First-principles data

According to r2SCANh, Cd5S2Se2Te (#119) (-1.5% uniaxial strain parallel to [001]) has a computed band gap of 1.55 eV.